formula	space group	system	theory	remark	result	measured
CdZnSi2Sb4	I-4, tetragonal	-	SevenNet-l3i5 (machine-learned potential)	-	bulk elastic modulus 40 GPa	-
ilmenite-type CdSnO3	-	-	vdW-DF	-	computed minimum direct band gap 0.785 eV	band gap = 3.07 eV (ilmenite)
YSc2In3Te6	C2/m, monoclinic	-	SevenNet-0 (machine-learned potential)	without LO-TO splitting	top zone-centre optical mode 178 cm^-1	-
RbTlSiSe3	P1, triclinic	-	HSE06	-	computed electronic band gap 2.61 eV	-
Sc2Mn3Ir	R-3m, rhombohedral	-	AM05	-	computed electronic band gap 0.00 eV	-
InGaTe2S	Cm	-	HSE06+D3(BJ)	-	formation energy per atom -0.46 eV atom⁻¹	-
Sr2RuGaN	P4/mmm	-	PBEsol	-	bulk elastic modulus 73 GPa	-
MgZn4Se5	R-3m, rhombohedral	-	mBEEF	-	electronic density of states near the Fermi level (within about 0.2 eV) 0.165 states/eV per atom	-
Nb2Mo5W	I4/mmm, tetragonal	-	PBEsol	-	computed electronic band gap 0.00 eV	-
BaRh3Ge2	P6/mmm, hexagonal	-	r2SCAN+SOC	-	mean atomic volume 18.3 Å³ per atom	-
MgLaPd2Al	I-4m2, tetragonal	-	LDA	-	electronic density of states near the Fermi level (within about 0.2 eV) 0.554 states/eV per atom	-
ZrSn3S4Se4	P3m1, trigonal	-	SevenNet-0 (machine-learned potential)	doubtful: it includes the strain energy of another functional's geometry	formation energy per atom -0.62 eV atom⁻¹	-
Mg3Mn2HgSe6	P3m1, trigonal	-	mTASK	not the ground state	largest single-site spin moment (m_max) 4.628 Bohr magnetons	-
TaP	I41md, tetragonal	-1.2% uniaxial strain along [001]	HISS+SOC	-	mean atomic volume 15.4 Å³ per atom	-
SrClI	P4/nmm, tetragonal	-	r2SCAN	-	mean atomic volume 32.0 Å³ per atom	-
TiRu2NiAl2	Cmmm, orthorhombic	-	PBEsol	-	softest optical mode frequency at q = 0 (negative if unstable) 159.4 cm^-1	-